ωB97X-D3(BJ) gives gaseous SnMeCl3 (name: trichloro(methyl)tin) a zero-point vibrational energy of 1.097 eV, a lowest harmonic frequency of 67 1/cm and a highest harmonic frequency of 3196 1/cm.
hybrid DFT (HSE06) predicts that Y- and V-codoped o-ZrO2 (Pca2₁), Y at 3.12% and V at 3.12% of the cation sublattice (stress-free, Zr30YVO64 SQS supercell, one configuration) (remark: not checked against measurements) has a Hill average of the bulk modulus, KH of 186 GPa and a modulus of rigidity (Hill average) of 95 GPa.
PBE0-D3(BJ)//ωB97X-D3(BJ) gives gaseous Sb(NMe2)2 (name: bis(dimethylamido)antimony) (remark: not checked against measurements) a VIE of 6.33 eV, an IE_ad of 6.01 eV, an E(neutral) − E(anion) with both at the neutral equilibrium geometry of 0.55 eV, an electron affinity E(optimized neutral) − E(optimized anion) of 1.03 eV and an anion vertical detachment energy of 1.27 eV.
r2SCAN+rVV10 predicts that one Cu atom on free-standing pristine monolayer 1H-MoS2, at 6% biaxial tension (adatom at its adsorption site, supercell with 81 sheet atoms) (remark: the spin state depends on the k-mesh) has a highest occupied molecular orbital (HOMO) energy with respect to the vacuum on the atom's side of the sheet of -5.20 eV and an absolute LUMO level on the vacuum scale, atom side of -5.05 eV.
HSE06 on r2SCAN geometries gives an H atom (of a hydroxyl; nearest O at 0.972 and 1.99 Å; its O has Zn at 2.02 Å (which has 4 O), Zn at 2.27 Å (5 O), In at 2.30 Å (6 O)) at interstitial H (charge -1; as a hydroxyl; nearest metals Zn at 2.5 Å, In at 2.5 Å, Zn at 2.6 Å, Zn at 2.6 Å and In at 2.7 Å) in amorphous 1:1:4 indium-gallium-zinc oxide (remark: such values missed their lab check, which had only other elements; a learned potential made the glass; it may ionize in a larger cell; metals trap two of the electrons, and in HSE06 such forms are almost never as stable as charge +1; includes a lasting rearrangement of the glass) a ²H C_Q of 0.275 MHz and a ηQ of 0.01.
scalar-relativistic r2SCAN predicts that a single gas-phase pair of neutral Al and Y atoms (lowest electronic state found, relative to the separated-atom limit) (remark: not checked against measurements) has an energy relative to the separated atoms at R = 0.5 Å of 1042.2 eV, an energy relative to the separated atoms at R = 0.6 Å of 584.3 eV, an energy relative to the separated atoms at R = 0.7 Å of 351.2 eV, an energy relative to the separated atoms at R = 0.8 Å of 227.8 eV, an energy relative to the separated atoms at R = 0.9 Å of 154.8 eV and an energy relative to the separated atoms at R = 1 Å of 106.5 eV.
hybrid DFT (HSE06) predicts that the vacancy–Mg complex (Va_Zn–Mg_Zn) in ZnO (zinc oxide) (charge +1, spin 3/2, about Cs symmetry, nucleus: Zn with 4 O at 1.94 to 2.01 Å, 3.97 Å from the atom with the most spin, mean of 2 alike) has a CQ(⁶⁷Zn) of 17.7 MHz, a quadrupolar asymmetry parameter ηQ of 0.30, a spin density integrated over the atom's Voronoi cell of 0.005 electrons, a net s-electron spin within the atom's projector augmented-wave sphere of -0.005 electrons, a p-projected spin magnetization within the atom's PAW sphere of -0.006 electrons and a d-orbital spin population in the atom's PAW sphere of 0.016 electrons.
DFT (r2SCAN) gives an O atom (neighbours Ga at 1.80 Å (which has 4 O), Ga at 1.82 Å (4 O), Ga at 2.34 Å (4 O); 3.01 Å from the defect) at an O vacancy (charge 0; the missing O was bonded to 3 Ga; nearest metals Ga at 1.1 Å, Ga at 1.7 Å, Ga at 2.6 Å, Ga at 3.1 Å and Ga at 3.5 Å) in am-Ga2O3 (remark: not checked against measurements; a learned potential made the glass; with the core hole its sign may differ) an O 1s binding energy shift in the initial-state approximation, relative to the O mean in the pristine film of -0.51 eV and an O 1s binding energy shift in the initial-state approximation, relative to the same atom without the defect of -0.53 eV.
hybrid DFT (HSE06) predicts that a Ga atom (bonded to 3 O at 1.83 to 1.86 Å and 1 In at 2.71 Å; 1.8 Å from the defect's centre; 1.1 Å into the amorphous In3GaZn2O8 from the interface) at an O vacancy (charge 0; 0.1 Å into the amorphous In3GaZn2O8 from the interface) in a stack of non-crystalline Al2O3 layer over a non-crystalline In3GaZn2O8 underlayer (remark: one small model of the interface; not converged with the cell's size) has a ground-state intrinsic atomic orbital (IAO) charge on the gallium atom of 0.82 e.
DFT (PBEsol) predicts that the band of the torsion of OH bonded to Si (one mode per cell) at the reacting site after the step O-H* + Mo(NtBu)2(NMe2)2 → O-Mo(NtBu)2(NMe2)* + HNMe2 on α-cristobalite SiO2(101) with a single-silanol density of 4.9 nm⁻² (cell area 1.6 nm²) (remark: such values missed their lab check in r2SCAN+rVV10; the product may have lower forms) has a ν̃_harm of 902 1/cm.
harmonic transition-state theory on optB88-vdW//rev-vdW-DF2 gives the reaction Cu(iPr-amd)* → Cu(CH3CH(CH2)NC(CH3)NCH(CH3)CH3)* + H* on Al-terminated θ-CuAl2(001) precovered with 3.8 CH3 per nm² (1.83 nm² cell, iPr-amd: N,N'-diisopropylacetamidinate) (remark: the same calculation in rev-vdW-DF2 missed its lab check on clean surfaces' barriers; the surface itself rearranges; the layer rearranges into a lower form than its reference; the search may have missed a lower arrangement of the layer; may be too fast, as any rise to the separated fragments isn't counted) a log10 of the forward rate coefficient in s⁻¹ at 200 °C of -6.1, a log10 of the forward rate coefficient in s⁻¹ at 300 °C of -2.9 and a log10 of the forward rate coefficient in s⁻¹ at 400 °C of -0.6.
ωB97M-V//ωB97X-D3(BJ) predicts that gaseous Ni(PH3) (name: (phosphine)nickel) has a cation energy change on optimisation from the neutral molecule's geometry of -0.19 eV and an energy of the relaxed anion relative to the anion at the neutral geometry of -0.27 eV.